Computed values

Sr₂PtZn (Amm2, no. 38)
functional: rMS-RPBEl
volume: 29.7 Å³/atom

SrSnV2O8 (P-3m1), -3% biaxial strain in the (11-20) plane
functional: MACE-MPA-0 (machine-learned potential)
volume: 15.7 Å³/atom